DFT results

Q: What does r2SCAN+rVV10 give for ZnB2Se4 (I-4)?
A: The shear modulus is 46 GPa and the Young's modulus is 114 GPa.